DFT results

interstitial H in a non-crystalline In-Ga-Zn mixed oxide (In:Ga:Zn = 3:2:1 by moles of metal), simulation cell of 174 atoms, sample ID 1 by HSE06 (relaxed in HSE06) + transition-state theory with r2SCAN prefactors (remark: a learned potential made the glass; the activation energy is too high, to judge by measurements) → common logarithm of the defect's diffusion coefficient in cm² s⁻¹, charge state +1, 100 °C -18.0, common logarithm of the defect's diffusion coefficient in cm² s⁻¹, charge state +1, 200 °C -14.5, common logarithm of the defect's diffusion coefficient in cm² s⁻¹, charge state +1, 300 °C -12.1, common logarithm of the defect's diffusion coefficient in cm² s⁻¹, charge state +1, 400 °C -10.5
gas-phase dissociation Re(O)Me⁺ → ReO + CH3⁺ by ωB97M-V//ωB97X-D3(BJ) (remark: not checked against measurements; a ground state's spin is unsure; lacks the spin-orbit correction) → dissociation energy (T = 0 K) 4.71 eV